{"compound": "a-ZrO2/a-Al2O3 interface with a nearby oxygen vacancy", "system": "3-coordinated site (all Al) in amorphous Al2O3, 3.1 Å away from interface 2", "method": "HISS", "remark": "one site in one model; a metastable level in HSE06; the same calculation in HSE06 missed its lab check", "(+1/0) charge transition level above the VBM of amorphous ZrO2 [eV]": 4.33}
{"compound": "H_i near the a-ZrO2/a-SiO2 interface", "system": "d = 4.6 Å from interface 1 into a-ZrO2, bonding: 1 O (q = +1), 3 Zr (q = -1)", "method": "HISS", "remark": "one site in one model; a metastable level in HSE06; the H stays a proton, with its electrons on the stack's own atoms; its depth differs with its charge; the same calculation in HSE06 missed its lab check", "(0/-1) charge transition level above the VBM of amorphous ZrO2 [eV]": 3.16}